Calculated properties

According to DFT-r2SCAN, monoclinic Mg2Cd (space group C2/c) has an average of the 10 shortest interatomic distances from the Cd site of 3.099 Å.